Simulation summary

Zr5Fe4Co in P4/mmm; r2SCAN meta-GGA; Zr 4d electron count per atom (filled states) 3.2; occupied Zr 4d band centre relative to E_F -2.21 eV; Fe 3d electron count per atom (filled states) 6.9; occupied Fe 3d band centre relative to E_F -1.64 eV; Co 3d electron count per atom (filled states) 7.8; occupied Co 3d band centre relative to E_F -2.38 eV